First-principles data

Compound; Symmetry; System; Method; Work function [eV]
rock-salt yttrium bismuthide; Fm3̄m, #225; (100) face; r2SCAN+rVV10; 4.00
Co₆AlGe; P4/mmm, #123; (112) face; r2SCAN; 4.89
Zr₅CuBi₃; P6₃/mcm, #193; (112̄0) face; r2SCAN+rVV10; 4.01
bismuth copper oxytelluride; P4/nmm, #129; (201) face; PBEsol; 3.69
LaGa₂Al₂; I4/mmm, #139; (112) face; r2SCAN; 3.91
YNi₄Si; Cmmm, #65; (130) face, non-spin-polarized; r2SCAN; 4.25
MnFeGa; Pnma; (013) surface; r2SCAN; 4.32
Mn₄FeCo₃; Immm, #71; (015) face; r2SCAN; 3.82
TiW₄; C2/m, #12; (401̄) face; r2SCAN; 4.83
MnCo; Pm3̄m, #221; (210) face; r2SCAN; 4.04
LaPtGe₂; Cmcm, #63; (111) face; r2SCAN; 3.97
Fe₈Co₂Ga; C2/m, #12; (010) face; r2SCAN; 3.83
ZrFe₄Si₂; Pnnm, #58; (201) face; r2SCAN; 4.26
ZrCuGeSi; P4/nmm, #129; (001) face; r2SCAN; 4.30